Calculated properties

Formula	Space group	System	observed	Functional	Remark	Result
ordered In0.75Ga0.25Sb	P-43m, #215	Sn-on-Ga substitution (Sn(Ga)), sublattice concentration 1/4	-	DFT-PBEsol	-	calculated E_LUMO − E_HOMO 0.000 eV
chalcopyrite AlCuTe2	-	-	-	DFT-PBE	-	heat of formation -0.35 eV per atom
ZrPtSi2 (zirconium platinum silicide)	Pmc21, #26	neutral Si vacancy (V(Si)) (next to 2 Pt, 4 Si and 4 Zr), 32-atom host supercell	-	DFT-PBEsol	-	mean density of states in a window of roughly ±0.4 eV centred on EF 0.516 states/eV per atom
Mo3ReS4Se4	Pm	-	-	r²SCAN+rVV10	-	mean density of states in a window of roughly ±0.4 eV centred on EF 0.231 states/eV per atom
YLuCl6 (yttrium lutetium chloride)	P-6, #174	-	-	PBE0@PBE	-	calculated largest eigenvalue gap in the neighborhood of the Fermi level 6.012 eV; calculated E_LUMO − E_HOMO 6.012 eV
AlN (aluminum nitride)	F-43m, #216	(110) facet, film 20.1 angstroms in thickness	AlN (P63mc): ionisation energy 9.5 eV (air-exposed epitaxial film, unchanged after sputter and anneal, synchrotron ARUPS)	revPBE+D3(BJ)	-	ionization energy 5.47 eV
RuIrCo	Imm2	-	-	DFT-PBE	-	lattice parameter a 2.678 Å; b 3.695 Å; length of lattice vector c 7.894 Å; calculated density 14.98 g/cm³; nearest-neighbor distance averaged over all atoms 2.606 Å; shortest interatomic contact 2.600 Å
Nb3SnSe2S6	-	sheet	-	WC	doubtful: it includes the strain energy of another functional's geometry	E_mix (reference: Nb3SnS8 and Nb3SnSe8 sheets of the same type) -6.197 meV/atom
TaWS3Se	P3m1	P substituting for Se (next to 3 W), 1 in 6	-	r²SCAN+D3(BJ)	-	ΔE_sub 1.41 eV
Br3Cl3CsKPt	R3m, #160	(11-20) facet, film 3.7 angstroms in thickness	-	DFT-PBEsol	-	ionization energy 6.31 eV
BeBr2	C2/c	B substituting for Be, 1 in 10	-	PBE+D3(BJ)	-	ΔE_sub 4.60 eV
Hf2ZrTi2N5 (hafnium zirconium titanium nitride)	I4/mmm, #139	-	-	PET-OMat-S (machine-learned potential)	-	heat of formation -1.77 eV per atom
CrI2	Cmc21	sheet, 4 layers	-	PBE+U	-	net magnetization 1.33 μB per atom
SiSn	Amm2	(010) surface, 12.7 Å film, hydrogen-capped	-	DFT (LDA)	-	ionization energy 4.52 eV
I2MgO6	P3, #143	nanosheet, 1L	-	HSEsol	doubtful	electron affinity (EA) 5.73 eV
Cl5IMg3	P31m, #157	neutral interstitial Cu (Cu(i)), 27-atom simulation cell, with respect to the elemental phases	-	r²SCAN+rVV10	doubtful: it includes the strain energy of another functional's geometry	defect formation enthalpy ΔHf 3.75 eV